triclinic YScZrO5 (yttrium scandium zirconium oxide) (space group #2) was studied in r2SCAN meta-GGA, where its calculated Eg equals 4.43 eV.
hexagonal YZrAsS5 (space group #186) was studied in r2SCAN+rVV10, where its cell volume per atom equals 22.9 A^3/atom.